Calculated properties

compound & space group & system & theory & surface energy σ [J/m2] \\
\hline
C40 tantalum digermanide & - & (0001) facet, 4.5-Å-thick slab & PET-OMat-S (machine-learned potential) & 1.46 \\
fergusonite LuNbO4 & C2/c & (110) surface, 9.3 Å film & HSE06 & 1.12 \\